Simulation summary

1. RhFe₂Zr₃ (space group #123): PBEsol+DMFT largest persistent d-electron local moment in the paramagnet 0.590 μB, largest instantaneous d-shell magnetic moment 1.794 μB
2. PtLa₂Ge₃ (space group #25), Sr-on-La substitution (next to 8 Ge and 4 Pt), on 1 of 8 sublattice sites: r2SCAN+SOC (remark: doubtful: it includes the strain energy of another functional's geometry) substitutional energy 0.71 eV
3. ZrYN₂ (space group #166), Ti-on-Zr substitution, on 1 of 7 sublattice sites: SevenNet-l3i5 (machine-learned potential) substitutional energy 0.58 eV
4. tantalum phosphide (space group #109), Hf-on-Ta substitution, on 1 of 18 sublattice sites: DFT-LDA (remark: doubtful: it includes the strain energy of another functional's geometry) substitutional energy -0.37 eV
5. ZnLa₃N (space group #167), B-on-N substitution, on 1 of 6 sublattice sites: r2SCAN meta-GGA DOS within ~0.4 eV of E_F 0.688 states/eV per atom
6. FeCoPd2 (space group I4/mmm): HSE06 hybrid DFT net magnetization 1.56 μB per atom
7. MnRb₂Br₄ (space group #139), Cs-on-Rb substitution, on 1 of 8 sublattice sites: DFT (PBEsol) substitutional energy -0.16 eV
8. Y₈C₂BiSb₃ (space group #38): r2SCAN meta-GGA ρ_calc 5.985 g/cm3, ⟨d_NN⟩ 2.640 Å, a-axis lattice constant 6.786 Å, lattice parameter b 6.786 Å, lattice parameter c 15.78 Å, mean bond length at the Sb site for 9-fold coordination 3.318 Å
9. W₅Ta₄Ti (space group #123): PET-MAD-S 1.6 (machine-learned potential) G_H 50.37 GPa, isotropic Young's modulus in the Voigt–Reuss–Hill (VRH) scheme 138.9 GPa, elastic stiffness constant C11 249.3 GPa, elastic stiffness constant C12 161.6 GPa, elastic stiffness constant C13 164.5 GPa, elastic stiffness constant C33 242.7 GPa
10. (100)-oriented Cu₂Ag₇ surface (space group #2), 19.2 Å slab: MEAM (force field) (remark: doubtful: a label or description may not fit the structure that was computed) specific surface energy 0.96 J m-2
11. (100)-oriented NiPt₂Mg surface (space group #139), 7.8 Å slab: HSE06 hybrid DFT (remark: doubtful) spin polarization ratio near the Fermi energy -15.30 %
12. (100)-oriented ZnCa₂NAs surface (space group #11), 6.3 Å slab: SOGGA (remark: doubtful: it includes the strain energy of another functional's geometry) specific surface energy 0.78 J m-2